crystal; space group; case; functional; result; experiment
triclinic Mn3 O12 Ti5; P1; -; r2SCAN+U; crystallographic density Dx 4.58 g/cm³; -
rhombohedral B2 Ir5 La1 Pb1; R-3m; no spin; r2SCAN meta-GGA; "crystallographic density Dx 15.64 g/cm³; cohesive energy 6.50 eV/atom; Fermi-level density of states 0.59 per eV per atom"; -
hexagonal Au3 Ca7; P63mc; -; r2SCAN meta-GGA; "crystallographic density Dx 4.64 g/cm³; energy relative to the most stable decomposition products 2 meV per atom; cohesive energy 3.08 eV/atom; Fermi-level density of states 0.64 per eV per atom"; -
tetragonal Ba2 Cu1 Na1 O3; P4/mmm; -; DFT (PBE); "crystallographic density Dx 4.94 g/cm³; energy relative to the most stable decomposition products 9 meV per atom; cohesive energy 4.39 eV/atom"; -
rhombohedral In3 Mg2 Ni5; R-3m; -; r2SCAN meta-GGA; "crystallographic density Dx 7.87 g/cm³; energy relative to the most stable decomposition products 28 meV per atom; cohesive energy 3.56 eV/atom; Fermi-level density of states 0.55 per eV per atom"; -
monoclinic I6 Li2 Tc1; C2/m; -; r2SCAN+rVV10; "crystallographic density Dx 4.87 g/cm³; energy relative to the most stable decomposition products 39 meV per atom; cohesive energy 2.75 eV/atom"; -
Li2SiTeO6; R3; -; r2SCAN meta-GGA; "crystallographic density Dx 4.48 g/cm³; energy relative to the most stable decomposition products 36 meV per atom; cohesive energy 4.76 eV/atom"; -
monoclinic Fe1 Mn1 O4 Si1; P21; -; r2SCAN+U; "crystallographic density Dx 4.50 g/cm³; energy relative to the most stable decomposition products 47 meV per atom"; Fe1 Mn1 O4 Si1 (olivine, Pnma): density = 4.249 g/cm³ (298 K, X-ray diffraction)
hexagonal Ni1 P1 Sr1; P63/mmc; no spin; r2SCAN meta-GGA; "crystallographic density Dx 4.95 g/cm³; cohesive energy 4.23 eV/atom; Fermi-level density of states 0.68 per eV per atom"; -
tetragonal Cs2 In1 Te4 Tl1; I-42m; -; r2SCAN+rVV10; "crystallographic density Dx 5.81 g/cm³; energy relative to the most stable decomposition products 6 meV per atom; cohesive energy 2.88 eV/atom"; -
Nb4C2Te3; P-6m2; -; DFT (PBE); "crystallographic density Dx 7.23 g/cm³; cohesive energy 6.09 eV/atom; Fermi-level density of states 0.85 per eV per atom"; -
fluorite-type AuGa2; -; -; r2SCAN meta-GGA; "crystallographic density Dx 9.85 g/cm³; cohesive energy 3.26 eV/atom; Fermi-level density of states 0.28 per eV per atom"; -
orthorhombic Li3 O4 V1; Pmn21; -; DFT (PBE); "crystallographic density Dx 2.59 g/cm³; cohesive energy 5.23 eV/atom"; -
tetragonal Be1 H4 Li2; I-42d; -; r2SCAN meta-GGA; "crystallographic density Dx 0.74 g/cm³; energy relative to the most stable decomposition products 20 meV per atom; cohesive energy 2.67 eV/atom"; -
Ce3Si5; P-62m; -; r2SCAN meta-GGA; "crystallographic density Dx 5.27 g/cm³; energy relative to the most stable decomposition products 7 meV per atom; cohesive energy 5.11 eV/atom; Fermi-level density of states 0.42 per eV per atom"; -
orthorhombic Gd1 Na1 S4 Si1; Pnma; -; r2SCAN meta-GGA; "crystallographic density Dx 3.30 g/cm³; energy relative to the most stable decomposition products 27 meV per atom; cohesive energy 4.61 eV/atom"; -
cubic Al1 Ge1 Ni1; F-43m; -; DFT (PBE); "crystallographic density Dx 5.82 g/cm³; energy relative to the most stable decomposition products 26 meV per atom; cohesive energy 4.38 eV/atom; Fermi-level density of states 0.35 per eV per atom"; -
monoclinic Fe3 Li4 O8 W1; C2; -; r2SCAN+U; "crystallographic density Dx 5.47 g/cm³; energy relative to the most stable decomposition products 58 meV per atom"; -
monoclinic Ge2 Na2 O7 Pb1; C2/c; -; r2SCAN meta-GGA; "crystallographic density Dx 5.43 g/cm³; cohesive energy 4.39 eV/atom"; -
hexagonal As1 Eu1 Pd1; P63/mmc; -; DFT (PBE); "crystallographic density Dx 8.24 g/cm³; energy relative to the most stable decomposition products -66 meV per atom; cohesive energy 3.92 eV/atom; Fermi-level density of states 1.42 per eV per atom"; -
monoclinic I3 Zr1; C2/c; -; r2SCAN+D4; "crystallographic density Dx 5.07 g/cm³; energy relative to the most stable decomposition products 37 meV per atom"; I3 Zr1 (hexagonal, P63/mcm): density = 5.18 g/cm³
rhombohedral La2 Sb1 Te1; R-3m; -; r2SCAN meta-GGA; "crystallographic density Dx 6.29 g/cm³; energy relative to the most stable decomposition products -5 meV per atom; cohesive energy 4.90 eV/atom; Fermi-level density of states 0.46 per eV per atom"; -
monoclinic Ge3 Hf7 O20; C2/c; -; r2SCAN meta-GGA; "crystallographic density Dx 9.25 g/cm³; energy relative to the most stable decomposition products 18 meV per atom; cohesive energy 6.97 eV/atom"; -
tetragonal B4 Ba1 Ir4; P42/n; -; DFT (PBEsol); "crystallographic density Dx 13.27 g/cm³; Fermi-level density of states 0.52 per eV per atom"; -